Calculated properties

a free-standing (100) film of 12 cation layers cut from polar orthorhombic (Pca21) HfO2, polar axis c, bare
functional: r2SCAN+rVV10
remark: not checked against measurements; the k-mesh can miss a band edge
electron affinity measured from the bulk EC to the mean of the two surface vacuum levels: 3.05 eV

freestanding Hf0.5Zr0.5O2 membrane with (211) faces and 2 cation layers, derived from the antipolar orthorhombic Pbca polymorph, indices based on a 10.0 × 5.2 × 5.1 Å unit cell, layered Hf/Zr ordering, bare surfaces
functional: one-shot HSE06 on r2SCAN+rVV10 orbitals and geometries
remark: not checked against measurements; it may have no barrier to the lower form; only metastable; the k-mesh can miss a band edge
χ (from bulk CBM, face with higher E_vac): 2.45 eV
bulk-referenced electron affinity (lower-vacuum-level side): 2.41 eV

freestanding ZrO2 membrane with (001) faces and 6 cation layers, derived from the antipolar orthorhombic Pbca polymorph, pristine surface, indexed using lattice parameters 10.1, 5.3 and 5.1 Å
functional: r2SCAN+rVV10
remark: not checked against measurements; the k-mesh can miss a band edge
electron affinity measured from the bulk EC to the mean of the two surface vacuum levels: 2.86 eV